Formula; System; Theory; Remark; Result
HF₂⁻-induced splitting of VO(OH)₂-OVO(OH)₂ (V₂O₅ model cluster) at its V–O bond under aqueous conditions; 3 further explicit waters, etchant at 1 mol/L, a path on which the metal first binds the new group; r2SCAN-D4/SMD//B3LYP-D4; "this method missed its lab check; includes the metal's uptake of water; the metal may hold too few waters; forms with a further bridge, which can be much lower, were left out"; G(product complex) − G(separated reactants) at 25 °C -12.0 kJ/mol
pre-reactive complex for gas-phase ligand exchange between Ga(CH₃)₃ and AlI₃ to form Ga(CH₃)₂I and Al(CH₃)I₂; singlet; r2SCAN-D4//ωB97X-D3(BJ); not checked against measurements; enthalpy change from the free reactants at 298 K -38.8 kJ/mol
germanium; point defect C_{Ge}, in its lowest form at each charge; hybrid DFT (HSE06); -; "relaxation volume ΔV_rel of the 0 charge state -28.3 Å3; dE_f/dε for biaxial strain in the (001) plane, tension positive, q = 0 166 meV/%; slope of defect formation energy vs. axial tensile strain, uniaxial stress in the [110] direction, q = 0 81 meV/%"
bare Si(100), with buckled dimers (p(2×2)); "reaction HfCl3* → HfCl2* + Cl* (further dissociation; following HfCl4 → HfCl3* + Cl*; the grafted Hf is bonded to two Si of the surface), 1.18 nm² cell"; r2SCAN+rVV10; "not checked against measurements; no saddle was found"; Ea from the start of the path 0.00 eV
NH₂* on NiSi(010) (Ni/Si termination, cell with b < a < c); -; rev-vdW-DF2; this method missed its lab check; formation energy relative to NH₃(g) and H₂(g) -0.97 eV
porous organosilicate glass (SiCOH) with a CH3:Si ratio of 2:3 (Si₂₇C₁₈O₄₅H₅₄ model); one CH4 molecule, at one cell's bottleneck, centred 3.16 Å from the nearest atom of the undisturbed glass, closest contact H to H 2.90 Å, at the transition state; r2SCAN+rVV10; the glass is a bond-switching model; "total Bader charge of the molecule 0.00 e; internuclear distance of the longest bond in the molecule 1.091 Å; maximum atomic displacement of the glass 0.14 Å; strain energy E_strain of the host glass 0.00 eV"
Mo(321) with adsorbed CH₃CHC(C)O; -; rev-vdW-DF2; -; "sum of net atomic Bader charges over the adsorbate -1.60 e; ΔΦ (after minus before adsorption) at one adsorbate per 1.11 nm² -0.19 eV; highest harmonic vibrational frequency of the adsorbate 3068 cm^-1"
nitrogen substituting for oxygen in amorphous gallium zinc oxide with Ga:Zn = 1:2; at an O site originally bonded to Ga at 1.87 Å, Zn at 1.99 Å, Zn at 2.20 Å, Zn at 2.21 Å; hybrid DFT (HSE06); "a learned potential made the glass; not checked against measurements, and a related check on crystals missed; a single hole may be bound too weakly; one site in one model"; effective correlation energy U_eff 0.68 eV